First-principles data

r2SCAN meta-GGA run on La₃Pt₂Sn₇ (#65) finished: interband ε2 (3 eV) = 15, interband ε2 (5 eV) = 7.7
r2SCAN meta-GGA run on Ca4IrAg (C2/c) finished: states at the Fermi level per eV per atom of its element (Ca 3d) = 0.38, states at the Fermi level per eV per atom of its element (Ir 5d) = 0.18, states at the Fermi level per eV per atom of its element (Ag 4d) = 0.022
r2SCAN meta-GGA run on Rb₂BiWO₄(PO₄) (#73) finished: mean Bader charge (Rb) = 0.90 e, mean Bader charge (Bi) = 2.15 e, mean Bader charge (W) = 2.91 e, mean Bader charge (P) = 3.86 e, mean Bader charge (O) = -1.34 e
r2SCAN meta-GGA run on Nb2RuB2 (Immm) finished: volume = 11.9 Å³ per atom
r2SCAN meta-GGA run on SrPd₅Sn₃ (#63) finished: interband ε2 (0.5 eV) = 84, interband ε2 (0.75 eV) = 53, interband ε2 (1 eV) = 39, interband ε2 (1.25 eV) = 30, interband ε2 (1.5 eV) = 20, interband ε2 (2 eV) = 14
r2SCAN meta-GGA run on KPtUS₃ (#63) finished: field gradient Vzz (K) = 0.75 ×10²¹ V/m², field gradient's asymmetry (K) = 0.67, quadrupole coupling size (K) = 1.10 MHz, highest NQR line (K) = 0.589 MHz
r2SCAN meta-GGA run on Ni₁₂Sn₃Sb (#123) finished: states at the Fermi level per eV per atom of its element (Ni 3d) = 0.30, states at the Fermi level per eV per atom of its element (Sn 5s) = 0.002, states at the Fermi level per eV per atom of its element (Sn 5p) = 0.11, states at the Fermi level per eV per atom of its element (Sb 5s) = 0.005, states at the Fermi level per eV per atom of its element (Sb 5p) = 0.23
r2SCAN meta-GGA run on Ba₆MgSi₂ (#71) finished: mean Bader basin volume (Ba) = 40.8 Å³, mean Bader basin volume (Mg) = 69.9 Å³, mean Bader basin volume (Si) = 41.2 Å³
r²SCAN+rVV10 run on Ac₃AsS₅Cl₂ (#9) finished: electrons per atom (filled shells, Ac 6d) = 1.7, electrons per atom (filled shells, Ac 5f) = 0.5, band centre from the valence band top (filled shells, Ac 5f) = -2.24 eV, electrons per atom (filled shells, As 4s) = 1.7, band centre from the valence band top (filled shells, As 4s) = -10.16 eV, electrons per atom (filled shells, As 4p) = 2.7
r2SCAN meta-GGA run on La₂RuCu₃ (#8) finished: reflectance (450 nm) = 57 %, reflectance (550 nm) = 58 %, reflectance (633 nm) = 59 %, reflectance (650 nm) = 60 %
r²SCAN+rVV10 run on cesium cadmium tribromide (#194) finished: mean Bader charge (Cs) = 0.87 e, mean Bader charge (Cd) = 1.07 e, mean Bader charge (Br) = -0.64 e
r2SCAN meta-GGA run on LaIrGeN (#129) finished: absorption of a small sphere in water (400 to 700 nm) = 9.5 μm²/μm³, absorption of a small sphere in water (700 to 1350 nm) = 4.2 μm²/μm³
r²SCAN with spin–orbit coupling run on C6H11Cl2N3O10 (P-1) finished: r2SCAN gap with the coupling = 3.52 eV
HSE06 hybrid DFT run on YbBi₂O₄Br (#123) finished: calculated least direct gap = 2.71 eV
r2SCAN meta-GGA run on MgZr₅In₃ (#193) finished: plasma frequency = 3.21 eV, rms Fermi velocity = 3.50 ×10⁵ m/s, resistivity times mean free path = 17.4 ×10⁻¹⁶ Ω m², lowest plasma frequency = 1.98 eV, highest plasma frequency = 4.81 eV, resistivity times mean free path along best axis = 7.93 ×10⁻¹⁶ Ω m²
r2SCAN meta-GGA run on TiNbInC (#187) finished: states at the Fermi level per eV per atom of its element (Ti 3d) = 0.64, states at the Fermi level per eV per atom of its element (Nb 4d) = 0.54, states at the Fermi level per eV per atom of its element (In 5s) = 0.010, states at the Fermi level per eV per atom of its element (In 5p) = 0.11, states at the Fermi level per eV per atom of its element (C 2p) = 0.029
r²SCAN+rVV10 shifted to the HSE06 gap run on Na₂HPO₃·5H₂O (#31) finished: refractive index at long wavelengths = 1.46, electronic permittivity = 2.13, refractive index at 589 nm = 1.47, birefringence at long wavelengths = 0.020, birefringence at 589 nm = 0.020, Abbe number = 75; vs experimental value: refractive index = 1.443 (at 589 nm, 298 K)
r2SCAN meta-GGA run on CaZnSnO₄ (#74) finished: quadrupole coupling size (Zn) = 16.4 MHz, highest NQR line (Zn) = 4.70 MHz, field gradient Vzz (Sn) = -9.92 ×10²¹ V/m², field gradient's asymmetry (Sn) = 0.85
r2SCAN meta-GGA run on MnAu₃Zn₂ (#123) finished: log moment slope with log volume = 0.31, hydrostatic bulk modulus = 129 GPa
r2SCAN meta-GGA run on La₂MgAu₄Ga₃ (#115) finished: bulk modulus = 91 GPa
r2SCAN meta-GGA run on Y₃Pt₂AuZn₃ (#189) finished: bulk modulus = 106 GPa
r²SCAN+rVV10 shifted to the HSE06 gap run on Fr₂NaLuCl₆ (#225) finished: refractive index at long wavelengths = 1.72, electronic permittivity = 2.96, refractive index at 589 nm = 1.74, Abbe number = 46, onset of direct absorption at 1 per μm = 6.81 eV, calculated onset above band gap = 0.08 eV
r2SCAN meta-GGA run on Ag₂Hf₃OF₁₂ (#166) finished: mean Bader basin volume (Ag) = 19.5 Å³, mean Bader basin volume (Hf) = 9.2 Å³, mean Bader basin volume (O) = 12.4 Å³, mean Bader basin volume (F) = 12.2 Å³
r²SCAN shifted to the HSE06 gap with spin–orbit coupling run on NH₄KI₂ (#141) finished: refractive index at long wavelengths = 1.71, electronic permittivity = 2.93, refractive index at 589 nm = 1.75, birefringence at long wavelengths = 0.012, birefringence at 589 nm = 0.012, Abbe number = 25